Computed values

crystal & case & theory & ionization energy [eV] \\
\hline
CdCl₂ (cadmium(II) chloride) & two-dimensional crystal & SCAN & 8.40 \\